DFT results

PBEsol predicts that Li4Co4RuSi (211) (space group No. 10) has a surface energy of 1.02 J/m2.
r2SCAN predicts that the (010) surface of GdRuO4 (space group P-1) has a surface energy of 1.16 J/m2.
r2SCAN gives V3CP (201) (space group No. 62) a surface energy of 2.08 J/m2.
r2SCAN+rVV10 predicts that Tl4In2Se5 (10-12) (space group No. 157) (remark: perhaps lowered by a distortion) has a surface energy of 0.39 J/m2.
r2SCAN gives TiW4SiB2 (101) (space group No. 140) a surface energy of 3.44 J/m2.
r2SCAN gives Mn3Al (20-21) (space group No. 194) a surface energy of 1.65 J/m2.
r2SCAN+rVV10 predicts that K16LiV8Mn7H48 (111) (space group No. 225) has a surface energy of 0.88 J/m2.
r2SCAN gives SrCr4N4 (110) (space group No. 87) a surface energy of 1.28 J/m2.
r2SCAN predicts that the (001) surface of K5AgS2 (space group I4/mcm) (remark: may be polar) has a surface energy of 0.26 J/m2.
r2SCAN gives the (010) surface of NaAlTe2 (space group Pmc21) a surface energy of 0.16 J/m2.
r2SCAN predicts that OsCu2Zn3 (511) (space group No. 65) has a surface energy of 1.61 J/m2.
r2SCAN gives Sm2Cr2Co15 (01-12) (space group No. 166) a surface energy of 1.83 J/m2.
r2SCAN predicts that Nb3V2Mn7 (01-12) (space group No. 160) has a surface energy of 2.34 J/m2.
r2SCAN predicts that Ni3Pd5Ag (801) (space group No. 107) has a surface energy of 1.45 J/m2.
r2SCAN+U predicts that the (0001) surface of Mn2FeOsO6 (space group R3) has a surface energy of 0.88 J/m2.
r2SCAN+rVV10 predicts that the (10-3) surface of NaTlBr4 (space group P21/c) has a surface energy of 0.19 J/m2.